Simulation summary

zinc-blende GeSi [F-43m], Nb on Si's site
functional: HSE
remark: unreliable, as a larger cell changes the relaxation energy greatly
mean phonon energy of the q → q − 1 electron-capture transition with q = 0: 18 meV